InGaZnO4 (amorphous), O atom (neighbours Ga at 1.82 Å (which has 4 O), Zn at 1.98 Å (5 O), In at 2.26 Å (6 O), Zn at 2.29 Å (4 O); 3.9 Å from the defect) at interstitial H (charge -1; as H on metal; nearest metals Ga at 1.6 Å, Zn at 1.8 Å, Zn at 2.9 Å, Ga at 3.1 Å and Zn at 3.5 Å) by r2SCAN (remark: such values missed their lab check; a learned potential made the glass; usually not the lowest form at this charge; includes a lasting rearrangement of the glass; the sign means little, as η is near 1) => ¹⁷O C_Q -3.35 MHz, quadrupolar asymmetry 0.91